First-principles data

Task: estimate the r²SCAN+rVV10 result for the etch step (*O)SiF3 + HF(g) + NH3(g) → *OH + NH3(g) + SiF4(g) (HF breaking the last Si-O back bond, with NH3 as the proton's relay; once the site has reacted with 1 HF) on α-quartz SiO₂(0001) at a coverage of 9.7 F nm⁻² (1.44 nm² supercell).
Answer: length of the new O-H bond in the product 0.97 Å

Task: estimate the r²SCAN+rVV10 result for the etch step (*O)Si(OH)3 + H2O(g) + H2O(g) → *OH + H2O(g) + Si(OH)4(g) (H2O breaking the last Si-O back bond, with a second H2O as the proton's relay; once the site has reacted with 2 H2O) on amorphous Si2N2O with 1.7 NH2, 3.4 OH and 3.4 NH per nm² (at the Si that starts bonded to O at 1.62, O at 1.62, O at 1.63 and O at 1.63 Å, whose 1.62 Å bond breaks, 1.18 nm² cell) (remark: its edge-sharing tetrahedra may be unusually reactive; one patch of a glass that a learned potential made; one site of one small amorphous model; the surface is metastable, as it has a lower form).
Answer: length of the new O-H bond in the product 0.96 Å